First-principles data

Formula & Symmetry & System & Theory & Remark & Result \\
\hline
NH$_{3}$* dissociation to NH$_{2}$* and H* on the Ru(10$\bar{1}$5) surface with 1.8 preadsorbed EtCp ligands per nm² & - & cell cross-section 1.69 nm^2 & harmonic transition-state theory on rev-vdW-DF2 & this method missed its lab check on clean surfaces' barriers; any barrier to entering the layer is left out & log₁₀ of the reaction probability per gas-surface collision at 300 °C, without blocking by the layer -0.8 \\
molybdenum monophosphide & P$\bar{6}$m2, #187 & Si$_{\mathrm{i}}$ diffusion & DFT (r2SCAN) & - & net Bader charge of the Si atom in the transition state 1.39 e; magnetic moment of Si at the transition state 0 μ_B; defect relaxation volume in the saddle-point configuration 16.7 Å³; nearest silicon-phosphorus distance at the transition state 2.22 Å; nearest silicon-molybdenum distance at the transition state 2.29 Å \\
Au(111) (clean surface) & - & ordered monolayer of the sulfonic acid C4H10O3S (R-SO3H → RSO3* + ½ H2, R = butyl), Γ = 4.58 molecules nm⁻², 1/cell & r2SCAN+rVV10 on rev-vdW-DF2 geometries & this kind of calculation missed its lab check; such changes were mostly too negative; without the herringbone reconstruction & work function shift relative to the uncoated surface -1.50 eV \\
an adatom of F on free-standing monolayer MoS2 (2H) under 4% biaxial tension & - & - & rev-vdW-DF2 & depends on the cell's size; not checked against measurements & binding energy of the free neutral atom to the sheet (positive if bound) 1.79 eV \\
HfSiO4 & I41/amd & P on Si's site next to a vacancy of Hf, charge 0, spin 1/2, about C1 symmetry, nucleus: P with 4 O at 1.50 to 1.56 Å, part of the defect, 4.4 Å from the atom with the most spin & PBEsol on HSE06 geometries & this charge is never the stable one & Voronoi spin population of the atom 0.000 electrons \\
gallium mononitride & - & Ca-Cd pair (Ca$_{\mathrm{Ga}}$–Cd$_{\mathrm{Ga}}$), net magnetization 0 μB (q = 0), 1 μB (q = -1) & HISS & the spin is unsure; may be a broken-symmetry spin state; this method missed its lab check & trap level E$_{t}$ − E$_{v}$ (0/-) 0.75 eV; trap depth E$_{c}$ − E$_{t}$ (0/-) 3.31 eV \\
SiH$_{3}$CH$_{3}$* dissociation into SiH$_{2}$CH$_{3}$* and H* on the Si-terminated (112) surface of tetragonal WSi$_{2}$ with 18.5 preadsorbed W atoms per nm² & - & cell cross-section 1.24 nm^2 & harmonic transition-state theory on RPBE//rev-vdW-DF2 & an adsorbed state may be short-lived; it may split as it lands; the barrier may be far too high, as the path may not begin at the reactant's lowest pose; the layer is metastable; the barrier may be far too high, as the top wasn't joined to the reactant; no saddle, as the path falls straight to the products & log10 of the forward rate coefficient in s⁻¹ at 200 °C 6.7; log10 of the forward rate coefficient in s⁻¹ at 300 °C 7.7; log10 of the forward rate coefficient in s⁻¹ at 400 °C 8.5 \\
single Au atom inserted into an amorphous SiN:H network with 20 at.% H & - & charge state -1, E$_{F}$ at midgap, averaged over the lowest-energy site of each cell & DFT (r2SCAN) & not checked against measurements; the glass is a bond-switching model & E$_{sol}$ vs. bulk Au 1.28 eV; E$_{sol}$ vs. isolated Au atom -2.15 eV \\
monoclinic zirconium oxide & P2$_{1}$/c, #14 & N-Ti pair (N$_{\mathrm{O}}$–Ti$_{\mathrm{Zr}}$), charge +3, on the O site with 3 Zr at 2.05 to 2.16 Å, atom: Ti with 6 O at 1.91 to 2.54 Å and 1 N at 1.99 Å, part of the defect & r2SCAN ΔSCF & such values missed their lab check, which had only other elements & Ti 2p XPS chemical shift vs. Ti on the Zr site (q = 0) -0.01 eV; Ti 2p BE shift due to initial-state effects, relative to the Ti-on-Zr defect at q = 0 -0.11 eV; Ti 2p XPS shift due to final-state effects (referenced to titanium substituting for zirconium in the 0 charge state) 0.10 eV \\
α-quartz silicon(IV) oxide & - & C-H pair (C$_{\mathrm{Si}}$–H$_{\mathrm{i}}$), net spin moment: 1 μB for charge 0, 0 μB for charge -1, metastable defect configuration for charge 0 & DD-r2SCAN & one charge is never the lowest (negative U); such values missed their lab check & structural relaxation energy of the q = 0 state from the atomic positions of the q = -1 state 2.53 eV; S$_{HR}$ in charge state 0, from the geometry of charge state -1 19; effective vibrational quantum ħΩ at charge 0 along the generalized coordinate Q between charge states 0 and -1 131 meV; structural relaxation energy of the q = -1 state from the atomic positions of the q = 0 state 3.28 eV; S$_{HR}$ in charge state -1, from the geometry of charge state 0 30; effective vibrational quantum ħΩ at charge -1 along the generalized coordinate Q between charge states 0 and -1 107 meV \\
chlorinated monoclinic HfO2(-111), with 9.2 Cl per nm² & - & ligand transfer Cl* + HI → I* + HCl, which hands I to a top Hf atom (originally bonded to 4 O and 3 Cl), 1.31 nm² cell & r2SCAN+rVV10 & not checked against measurements; a far lower form of the product probably exists; includes the strain of a crowded layer & energy of the adsorbed products relative to the separated reactants, before desorption 0.99 eV \\
[Pt(C$_{3}$H$_{4}$N$_{2}$)(OH)$_{4}$(H$_{2}$O)] in water & - & octahedral, singlet, ligand bound by 1 ring N, protonated at ring N; ligand, in any protonation state: imidazole & B3LYP-D4/C-PCM with no outer waters & - & distance from the Pt center to the ligand's coordinated ring nitrogen 2.043 Å; length of the shortest Pt–OH bond 1.967 Å; longest Pt–O(hydroxide) bond length 2.018 Å; d(Pt–OH2) 2.110 Å \\